Computed values

amorphous InGaZnO₄ generated with a cooling rate of 3 K/ps, Zn atom (bonded to 4 O; 3.81 Å from the defect) at interstitial H (charge -1; as a hydroxyl; nearest metals Ga at 2.4 Å, Zn at 2.5 Å, Ga at 2.5 Å, Zn at 2.7 Å and Zn at 2.8 Å)
functional: LAK on r²SCAN geometries
remark: such values missed their lab check; a learned potential made the glass; it may ionize in a larger cell; metals trap two of the electrons, and in HSE06 such forms are almost never as stable as charge +1; includes a lasting rearrangement of the glass; the sign means little, as η is near 1
C_Q(⁶⁷Zn): 15.3 MHz